HSE06+BSE gives LiYCl4 in C2/m a lowest direct exciton binding energy of 1.226 eV and a n at 589 nm including e–h interaction of 1.882. HSE06+BSE gives trigonal NaSrAlF6 (sodium strontium aluminum fluoride) in P312 a lowest direct exciton binding energy of 1.851 eV, a lowest optically allowed excitonic transition energy of 7.385 eV and a n at 589 nm including e–h interaction of 1.449.